DFT results

IKPTi [R3m] by PBE -> calculated band gap 0.00 eV
Zn6SeTe5 [P-3m1] by HSE06 -> calculated band gap 0.00 eV